Simulation summary

[r2SCAN] tetragonal TiNb2Si2 (P4/mbm, #127): formation energy = -0.82 eV per atom
[rVV10] AgH4MoNO4 (I-4): lowest optical phonon at the zone centre (negative if imaginary) = -122.6 cm⁻¹
[PBEsol] β-Ga2Se3 (Cc, #9), +0.8% biaxial strain in the (001) plane (remark: without LO-TO splitting): highest zone-center phonon frequency = 277 cm⁻¹
[rSCAN] BeZnS2 (P-4m2): mean electron effective mass = 0.41 electron masses
[HSE06] orthorhombic Ba2InAlO5 (Imma, #74): calculated band gap = 3.33 eV
[HISS] rhombohedral In3Ga2As5 (R3m, #160): calculated band gap = 0.68 eV
[PET-OMat-S (machine-learned potential)] Cu2CdGeS4 (I-4), on the lattice of Cu2ZnGeS4: lowest optical phonon at the zone centre (negative if imaginary) = 52.40 cm⁻¹
[PET-MAD-S 1.6 (machine-learned potential)] tetragonal Cs4KF5 (I4, #79) (remark: without LO-TO splitting): highest zone-center phonon frequency = 200 cm⁻¹